Calculated properties

Q: What does r2SCAN ΔSCF on r2SCAN+rVV10 geometries give for a surface W atom (bonded to 10 W, and to O of the adsorbate; 0.2 Å above the adsorbate-free surface's top heavy atom; one of 3 alike) beside intact adsorbed Hf(OMe)4 on adsorbate-free W(110) (coverage 0.88 × 10¹⁴ cm⁻²) (remark: its lab check passed, but had no case like this)?
A: The binding energy of the W 4f7/2 photoemission line (zero at the Fermi level, calibrated using one measured line) is 31.53 eV, the W 4f7/2 binding energy shift relative to the substrate peak is 0.14 eV, the W 4f7/2 CLS in the initial-state approximation, relative to the substrate peak is 0.31 eV and the W 4f7/2 final-state shift vs. the substrate line is -0.17 eV.